Simulation summary

Calculations on interstitial F next to interstitial O in 4H-SiC (P63mc) (4H polytype, charge 0, spin 1/2, about Cs symmetry, nucleus: C with 4 Si at 1.89 to 1.91 Å, 2.79 Å from the atom with the most spin) with PBEsol on HSE06 geometries (remark: this charge is never the stable one) yield an isotropic HFCC for ¹³C of 60.2 MHz, an axial component b of the carbon-13 hyperfine tensor (A∥ = a + 2b) of 8.90 MHz and a net spin within the atom's Voronoi cell of 0.095 electrons.